Calculated properties

Lu$_{2}$GeSiO$_{7}$ (space group Cm)
functional: WC
remark: doubtful
m$_{h}$* (harmonic average over directions): 3.208 m_e

LiO4I (space group I41/a), sheet, 1 layer
functional: PBE+D3(BJ)
m$_{h}$* (harmonic average over directions): 2.734 m_e

PbSe, 2D sheet
functional: r2SCAN
m$_{h}$* (harmonic average over directions): 0.148 m_e

Pb$_{3}$BiSb$_{5}$Te$_{12}$, 2D sheet
functional: r2SCAN
m$_{h}$* (harmonic average over directions): 0.330 m_e

ScAlO3 (space group R3c)
functional: PBE
m$_{h}$* (harmonic average over directions): 1.148 m_e

MgZnAl4S8 (space group F-43m)
functional: LDA
remark: doubtful
m$_{h}$* (harmonic average over directions): 0.689 m_e

ordered Sc$_{0.25}$Al$_{0.5}$In$_{0.25}$N (space group Cm)
functional: PBE
remark: doubtful
m$_{h}$* (harmonic average over directions): 0.686 m_e
Hill-averaged shear modulus G$_{H}$: 101.0 GPa
Young's modulus E in the Hill approximation: 251.0 GPa
Poisson's ratio (Voigt–Reuss–Hill average): 0.243
v$_{L}$ (polycrystal): 7.469 km/s
shear sound speed (polycrystalline): 4.351 km/s

Hf2SSe3 (space group C2/m)
functional: optB88-vdW
m$_{h}$* (harmonic average over directions): 0.322 m_e

WMo$_{2}$S$_{3}$Se$_{3}$ (space group Cm), 2D sheet, 1-layer slab
functional: PBE+D3(BJ)
m$_{h}$* (harmonic average over directions): 0.578 m_e

Pd3P2S8 (space group P-3m1), sheet, 1 layer
functional: r2SCAN
remark: doubtful
m$_{h}$* (harmonic average over directions): 1.107 m_e

BiSbTe3 (space group P21/m), sheet, 2 layers
functional: PBEsol+D3
m$_{h}$* (harmonic average over directions): 0.203 m_e

WMoSSe3 (space group Pmn21), sheet, 4 layers
functional: PBE+D3(BJ)
m$_{h}$* (harmonic average over directions): 1.037 m_e